Simulation summary

r2SCAN + Landauer transport gives Sn in bcc Mo (at the Σ13 (431)[-111] STGB) (substituting for Mo, 3.95 solute atoms per nm²) (remark: this method missed its lab check on pure metals' clean boundaries; may not be converged) an additional specific resistance due to the solute of 0.245 fΩ m², a RA of 1.06 fΩ m², a mean electron reflection probability of 55.5 % and a G/A (Landauer) of 0.5258 ×10¹⁵ S/m².

PBEsol + Landauer transport gives interstitial B at the Σ3 (112)[1-10] symmetric tilt grain boundary in L12 Al3Sc (0.61 solute atoms per nm²) (remark: the same calculation in r2SCAN missed its lab check on pure metals' clean boundaries; may not be converged) an additional specific resistance due to the solute of 0.050 fΩ m², a RA of 1.79 fΩ m², a mean electron reflection probability of 50.3 % and a G/A (Landauer) of 0.2808 ×10¹⁵ S/m².